First-principles data

We ran transition-state theory on r2SCAN+rVV10 on the etch step (*O)SiF3 + HF(g) + H2O(g) → *OH + H2O(g) + SiF4(g) (HF breaking the last Si-O back bond, with H2O as the proton's relay; once the site has reacted with 1 HF) on amorphous SiO₂ surface with 4.1 fluorine atoms per square nanometer (at the Si that starts bonded to F at 1.56, F at 1.57, F at 1.57 and O at 1.61 Å, whose 1.61 Å bond breaks, 1.45 nm² cell) (remark: this method missed its lab check on barriers; one patch of a glass that a learned potential made; one site of one small amorphous model; the products lie above the transition state; the saddle may be that of another motion; the surface is metastable, as it has a lower form) and found that its decadic logarithm of the barrier-crossing rate constant in s⁻¹ from the adsorbed state at 25 °C is 2.2, its decadic logarithm of the barrier-crossing rate constant in s⁻¹ from the adsorbed state at 250 °C is 6.1 and its decadic logarithm of the barrier-crossing rate constant in s⁻¹ from the adsorbed state at 600 °C is 8.1.